Calculated properties

CH₃OH(ads) → CH₃O(ads) + H(ads) on Ru(101̄5) at a CO precoverage of 8.9 nm⁻², 1.35 nm² surface supercell
functional: RPBE//rev-vdW-DF2
remark: not checked against measurements; the layer rearranges into a higher form than its reference, and a lower one may exist; the search may have missed a lower arrangement of the layer
ΔE_rxn (species adsorbed separately): -0.41 eV

CH₂C(C)CH₂(ads) → CH₂C(C)CH(ads) + H(ads) on Al/Cu-terminated η2-CuAl(001) in the b < c < a axis setting
functional: r2SCAN+rVV10//rev-vdW-DF2
remark: not checked against measurements
ΔE_rxn (species adsorbed separately): 1.38 eV

clean GaN(0001̄)-(2×2) surface with Ga adatoms, reaction PH3(g) → PH2* + H* (dissociative adsorption; PH2 goes to the Ga adatom and H to the N rest atom) at an adatom and the nearest rest atom (bare Ga and bare N), surface cell area 1.05 nm²
functional: rev-vdW-DF2//r2SCAN+rVV10
remark: not checked against measurements
reaction energy relative to the separated reactants: -3.00 eV

Al(N(CH₃)₂)3F* ⟶ Al(N(CH₃)₂)2F* + N(CH₃)₂* over Al-terminated D023-ZrAl₃(110)
functional: optB88-vdW//rev-vdW-DF2
remark: this method puts whole depositions too far uphill
ΔE_rxn (species adsorbed separately): -1.15 eV